Simulation summary

| compound | space group | theory | magnetization M [Bohr magnetons per atom] |
|---|---|---|---|
| Cs2NaBiBr6 | Fm-3m, #225 | r²SCAN+rVV10 | 0.00 |